When KNa2TlBr3Cl in Pm is calculated with SCAN (remark: doubtful: it includes the strain energy of another functional's geometry), the energy of mixing from KNa2TlCl4 and KNa2TlBr4 in the P2/m structure is 4.257 meV/atom.